{"formula": "YGeNO2", "sg": "Imma", "xc": "HSE06", "volume per atom [Å3/atom]": 10.6}
{"formula": "BiAlO3", "sg": "P4mm, No. 99", "case": "at 20 gigapascals", "xc": "HSE06", "calculated energy gap [eV]": 2.95}